Computed values

With r2SCAN-D4//ωB97X-D3(BJ), we obtain for the gas-phase ion-pair dissociation e⁻ + MoOClBr → MoOCl⁺ + Br⁻ + e⁻ (remark: not checked against measurements) a thermodynamic threshold energy at 0 K of 8.90 eV.

Calculations on the reaction Mo(NH)Cl2* → MoNCl2* + H* on Mo/N-terminated β-Mo2N(001) with rev-vdW-DF2 (remark: this method missed its lab check; the barrier may be too low, as DFT didn't follow the whole path) yield an ETS − EIS, with the adsorbed reactant as initial state of 0.89 eV.

Calculations on the reaction SiCl2I* → SiCl2* + I* on Si-terminated hexagonal MoSi2(10-11) with harmonic transition-state theory on rev-vdW-DF2 (remark: this method missed its lab check on barriers; the surface itself rearranges) yield a lg(k_fwd/s⁻¹) at 200 °C of 11.7, a lg(k_fwd/s⁻¹) at 300 °C of 11.9, a lg(k_fwd/s⁻¹) at 400 °C of 12.0 and a log10(k_rev/s⁻¹) at 300 °C, per site at unit coverages of 4.7.

Calculations on gaseous WHF2⁻ (anion of: difluorohydridotungsten) with ωB97M-V//ωB97X-D3(BJ) (remark: a ground state's spin is unsure) yield a spin multiplicity of the ground state of 3.

Calculations on Fe on Ga's site next to Si on Ga's site in wurtzite GaN (P63mc) (charge +1, C1 symmetry, local vibrational mode: the highest of 7, mainly a stretch of N-Si) with r2SCAN (remark: may lie within the host's longitudinal optical band) yield a harmonic wavenumber ν̃ of 783 cm^-1, a wavenumber ν̃ in the harmonic approximation (Si-30 replacing Si-28 on the defect's Si site) of 778 cm^-1 and a harmonic vibrational frequency with one ¹⁴N atom 1.77 Å from the defect's Si replaced by ¹⁵N of 766 cm^-1.

Calculations on wurtzite AlN ((0001) film at -1% biaxial strain) with r2SCAN+rVV10 (remark: not checked against measurements) yield a unit-cell edge length a of 3.073 angstrom and a lattice parameter c of 4.999 angstrom.

Calculations on a Zr vacancy defect (Vac_{Zr}) in zircon (O4SiZr) (charge -3, spin 1/2, about Cs symmetry, nucleus: Zr with 8 O at 2.13 to 2.28 Å, 4.59 Å from the atom with the most spin) with HSE06 (remark: this charge is never the stable one; the state is in doubt; the isotropic part lacks core polarization) yield a Zr-91 spin-dipolar hyperfine constant A_dip (A∥ = A_iso + 2A_dip) of -0.03 MHz.

With r2SCAN+rVV10, we obtain for wurtzite-type AlN with calcium substituted on 16.7% and vanadium on 8.33% of the cation sites (σ = 0, Al36Ca8V4N48 SQS (one configuration), homogeneous P reversal, wurtzite → h-BN-like → inverted wurtzite) (remark: this method missed its lab check; real films switch at far lower fields) an intrinsic coercive field for forward switching, from the steepest slope of the energy path of 27.5 MV/cm and an intrinsic Ec from the steepest slope of the path (backward) of 26.6 MV/cm.

Calculations on the gas-phase dissociative ionization e⁻ + CoS2 → CoS + S⁺ + 2 e⁻ with r2SCAN-D4//ωB97X-D3(BJ) (remark: not checked against measurements; a ground state's spin is unsure) yield a thermodynamic threshold energy at 0 K of 13.23 eV.

With HSE06 ΔSCF on r2SCAN+rVV10 geometries, we obtain for a C atom (in C2H3O2; bonded to 3 H and C) of reacted acetic acid (split into C2H3O2 (on Zr) and H (on O)) on bare monoclinic ZrO2(-111) (coverage 0.75 per nm²) (remark: its lab check passed, but had no case like this; other products may be lower) a C 1s BE (vs. E_vac of the adsorbate-free surface, one-point calibration to experiment) of 290.77 eV.

Calculations on HCl on an otherwise clean Pt(111) surface (adsorbed as the whole molecule, 0.94 per square nanometre) with RPBE (remark: the same calculation in r2SCAN+rVV10 missed its lab check; at best metastable, as a reacted form is lower in r2SCAN+rVV10) yield an adsorbate binding energy Eb (more negative = stronger binding) of -0.02 eV.

With r2SCAN+rVV10, we obtain for RuO4 adsorbed on a full inhibitor layer of (dimethylamino)trimethylsilane (bound by SiMe3(NMe2) → SiC5H14N* + ½ H2; 1.9 per nm²) on bare Ru(0001) slab (slab cell with a surface area of 1.57 nm²) (remark: not checked against measurements; the inhibitors move aside, over an unknown barrier) a molecular adsorption energy (negative if bound) of -2.79 eV.